Simulation summary

r²SCAN predicts that substitutional cadmium on the indium site in BaMgPt<sub>2</sub>In (No. 119) (1 in 5) has a ΔE<sub>sub</sub> of 0.45 eV. HISS predicts that a neutral vacancy on the strontium sublattice (site 3 of 3) in ordered Sr<sub>0.75</sub>Ca<sub>0.25</sub>FeO<sub>3</sub> (No. 38) (40-atom cell) (remark: doubtful) has a net spin magnetic moment per cell of 30 μB. WC gives substitutional lanthanum on the strontium site (next to 3 Au and 4 Cu) in Sr<sub>2</sub>AuCu (No. 11) (1 in 16) an average DOS within approximately ±0.4 eV of the Fermi level of 0.542 states/eV per atom. HSE predicts that a neutral Rh vacancy in Mg4Rh2Ag3 (P-3m1) (36-atom cell, from the pure elements) (remark: doubtful: it includes the strain energy of another functional's geometry) has an energy of formation of 1.39 eV.